BiCa4SbTe (space group I212121, orthorhombic) was studied in optB86b-vdW, where its ρ_calc equals 4.85 g/cm3 and its energy above the lowest-energy combination of other phases equals 1 meV per atom.